Calculated properties

With r2SCAN+rVV10, we obtain for the reaction Ti(NMe2)3* → Ti(NMe2)2* + NMe2* (further dissociation; following Ti(NMe2)4 → Ti(NMe2)3* + NMe2*; the grafted Ti is bonded to four Mo of the surface) on clean molybdenum (110) surface (1.12 nm² cell) a transition-state interatomic distance of the Ti–N bond broken in the reaction of 2.77 Å and a lower bound on the imaginary frequency of the transition state of 38 cm-1.